Simulation summary

Y3Au2Sn4 in C2/m, #12 was studied in r²SCAN, where its E_f equals -0.69 eV per atom.